GaZn3Ca2Ge4 (C222)
functional: DFT-PBEsol
remark: doubtful: it relaxed to a cell whose proportions differ from the given one's by over 8%
mean density of states in a window of roughly ±0.4 eV centred on EF: 0.238 states/eV per atom

Ge2Si3C5 (P1), Ga substituting for Ge (next to 1 C), 1 in 8
functional: DFT-r2SCAN
mean density of states in a window of roughly ±0.4 eV centred on EF: 0.081 states/eV per atom